Compound	Symmetry	Theory	ΔEf [eV atom⁻¹]
CmHfTa₃C₅	P2₁/m, monoclinic	DFT-r2SCAN	-0.71
TiMnCoGe	P42/mmc	DFT-r2SCAN	-0.34
Tl₂PdSnSe₄ (thallium palladium tin selenide)	I4/mcm, tetragonal	r2SCAN+rVV10	-0.45
Rb₂Tl₈S₅ (rubidium thallium sulfide)	I422, tetragonal	DFT-PBEsol	-0.46
BaPbAs	P4/nmm	DFT-r2SCAN	-0.90
PdTcBr6	R3	r2SCAN+rVV10	-0.51
TiSeS	P3m1, trigonal	HSE06+D3	-1.37
Nb₃Ni₄Sb₄ (niobium nickel antimonide)	P4̄3m, cubic	DFT-PBE	-0.19